r2SCAN+D3(BJ) run on CsLiZnTe2 [I-4m2] finished: hole mass (harmonic mean over directions) = 0.494 m_e
r²SCAN run on BeAgAuGeO4 [I-4] finished: volume = 11.9 Å³/atom
GGA-PBEsol run on Sn3GeRuP4 [P1] finished: formation energy = -0.18 eV/atom
SCAN+rVV10 run on ordered BiSbSe0.5S0.5Te2 [P2/m] finished: volume = 31.3 Å³/atom